{"formula": "NbTe4", "sg": "C2/c, No. 15", "case": "Ge-for-Nb substitution (Ge_Nb), 1 out of 6", "xc": "PBEsol", "lattice constant a [Å]": 9.206, "lattice constant b [Å]": 9.203, "lattice constant c [Å]": 6.872, "mean distance from the doped site to its 8 nearest neighbours [Å]": 3.027, "change in volume per atom [%]": 1.573}